Simulation summary

HSE06 gives Cs2LiYI6 (space group Fm-3m) a calculated direct gap Eg^dir of 3.98 eV. HSE06 predicts that Mg2Zn3SeS4 (space group I-4m2) has a calculated direct gap Eg^dir of 3.53 eV. r²SCAN+rVV10 predicts that RbCu2TaSe4 (space group Ama2) has a calculated direct gap Eg^dir of 1.94 eV. HSE06 gives NaTlSe2 (space group R-3m) a calculated direct gap Eg^dir of 0.91 eV. HSE06 gives K4ZnAs2 (space group R-3m) a calculated direct gap Eg^dir of 1.49 eV. HSE06 gives titanium nitride bromide (space group R-3m) a calculated direct gap Eg^dir of 2.34 eV. HSE06 gives hexagonal disodium carbonate a calculated direct gap Eg^dir of 4.99 eV, a ρ of 2.38 g/cm^3 and a signed distance to the hull of all other phases (positive above) of 20 meV atom⁻¹. In experiments on Na2CO3 (C2/m), the density is 2532 kg/m³ (293 K). HSE06 predicts that Cs2PbO3 (space group Cmcm) has a calculated direct gap Eg^dir of 2.93 eV, a calculated band gap in the presence of spin-orbit coupling of 2.93 eV, a ρ of 6.36 g/cm^3 and a signed distance to the hull of all other phases (positive above) of -39 meV atom⁻¹. HSE06 predicts that half-Heusler ZrRhSb has a calculated direct gap Eg^dir of 2.51 eV. HSE06 gives ThRhSb (space group F-43m) a calculated direct gap Eg^dir of 1.66 eV. r2SCAN gives LiAlSi (space group F-43m) a calculated direct gap Eg^dir of 1.96 eV. HSE06 predicts that ZrGeO4 (space group I41/a) has a calculated direct gap Eg^dir of 5.93 eV. HSE06 predicts that NaTlO2 (space group R-3m) has a calculated direct gap Eg^dir of 1.95 eV. r²SCAN+rVV10 gives TlLaTe2 (space group R-3m) a calculated direct gap Eg^dir of 1.99 eV. HSE06 gives YOI (space group P4/nmm) a calculated direct gap Eg^dir of 4.77 eV. HSE06 gives disodium metasilicate (space group Cmc21) a calculated direct gap Eg^dir of 5.99 eV, a ρ of 2.62 g/cm^3 and a signed distance to the hull of all other phases (positive above) of -46 meV atom⁻¹. Experiment gives it a density of 2.61 g/cm³ (orthorhombic, 293 K). HSE06 predicts that Ca2SbCl (space group R-3m) has a calculated direct gap Eg^dir of 1.43 eV. HSE06 predicts that lithium zinc antimonide (space group P4/nmm) has a calculated direct gap Eg^dir of 0.29 eV. r2SCAN predicts that rubidium fluosilicate (space group Fm-3m) has a calculated direct gap Eg^dir of 8.28 eV. HSE06 predicts that ordered Hg0.75Cd0.25Te (space group P-43m) has a calculated direct gap Eg^dir of 0.33 eV. HSE06 gives NaZnP (space group P4/nmm) a calculated direct gap Eg^dir of 1.77 eV. HSE06 gives K4BeP2 (space group R-3m) a calculated direct gap Eg^dir of 1.93 eV. HSE06 predicts that RbTlO2 (space group R-3m) has a calculated direct gap Eg^dir of 2.20 eV, a ρ of 8.02 g/cm^3 and a signed distance to the hull of all other phases (positive above) of -33 meV atom⁻¹. HSE06 predicts that Tl2CdSnTe4 (space group I-42m) has a calculated direct gap Eg^dir of 0.91 eV.